First-principles data

Formula & Symmetry & Case & Theory & Remark & Result \\
\hline
Cl substituting for one Si atom in the outermost atomic layer of Si-terminated TaSi$_2$(10$\bar{1}$2) & - & Cl shifts off the site during geometry optimization & BEEF-vdW on rescaled rev-vdW-DF2 geometries & the same calculation in rev-vdW-DF2 missed its lab check on pure metals & substitution energy (Cl taken from gaseous HCl minus ½ H2, Si returned to solid Si) -0.72 eV; segregation energy (from the like site 4.2 Å deep, negative if this site is favored) -4.35 eV \\
slab model of the tetragonal ZrO$_2$ (112) surface (P42/nmc, free-standing, 8 cation layers) & - & orientation given for a 3.6 × 3.6 × 5.2 Å bulk cell, each surface carrying 1 adsorbed HCl per 37 Å² & one-shot HSE06 on r2SCAN+rVV10 orbitals and geometries & not checked against measurements; it may have no barrier to the lower form; only metastable & surface energy (mean of both faces, relative to the crystal and free HCl at 0 K) 0.48 J/m2; energy relative to the bulk monoclinic (P21/c) phase and free HCl at 0 K 235.5 meV per cation; energy change from the bare film (per HCl taken up, negative if favorable) -2.595 eV \\
gas-phase dissociative ionization e⁻ + Ru(allyl)Br(CO)2 → RuBr(CO)2 + allyl⁺ + 2 e⁻ & - & - & PBE0-D3(BJ)//ωB97X-D3(BJ) & not checked against measurements & thermochemical threshold energy at 0 K 10.42 eV \\
gas-phase reaction SiHMe3 + H2O → SiMe3(OH) + H2 & - & - & ωB97M(2)//PBE0-D3(BJ) & - & reaction enthalpy at 298 K -90.2 kJ/mol \\
the reaction SiH2F* → SiH2* + F* on Si-terminated tetragonal WSi2(112) & - & - & rev-vdW-DF2 & this method missed its lab check & activation barrier from the adsorbed reactant 0.68 eV \\
cubic ZnTe & - & As$_\text{Zn}$ & r2SCAN+rVV10 & - & distance from the As atom to its nearest neighbour, Zn (charge -1) 2.42 Å; displacement of the As atom from the lattice site (charge -1) 0.98 Å; distance from the As atom to its nearest neighbour, Zn (charge -3) 2.38 Å; displacement of the As atom from the lattice site (charge -3) 1.61 Å \\
clean W(110) & - & ordered monolayer of the phosphonic acid C10H6F17O3P (R-PO(OH)2 → RPO3* + H2, R = 1H,1H,2H,2H-perfluorodecyl), Γ = 3.54 molecules nm⁻², 1/cell & rev-vdW-DF2 & - & number of gauche bonds in the tails 0 per cell; mean number of bonds to the surface 3 per molecule; mean bond length from the molecule's O to the surface's W 2.07 Å \\
monoclinic HfO2 & P21/c & W on Hf's site next to interstitial H, in its lowest form at each charge & HSE06 & the supercell may bias an open shell's anisotropy; not checked against measurements & lowest principal value of the elastic dipole (positive if it expands the crystal) (charge +1, Fermi level at the valence band top) -4.2 eV; middle principal value of the elastic dipole (positive if it expands the crystal) (charge +1, Fermi level at the valence band top) -2.1 eV; highest principal value of the elastic dipole (positive if it expands the crystal) (charge +1, Fermi level at the valence band top) 0.9 eV \\